First-principles data

carbon dangling bond (three silicon neighbors) with added fluorine near the interface between SiO$_2$ and the (11$\bar{2}$0) face of 4H-SiC, site 0.9 Å into 4H-SiC from slab interface 2 by HSE06 (remark: one site in one model; the passivant doesn't stay bonded at the defect; the defect moves or rebonds away from this site; its depth differs with its charge) => net spin moment of the cell at charge -1 1 μ_B, F–Si bond length, the shortest bond of the F atom, in charge state -1 1.600 Å, atomic charge of F in the intrinsic atomic orbital basis, charge state -1 -0.55 e, largest atomic Hirshfeld spin population, on C, charge state -1 0.39 μ_B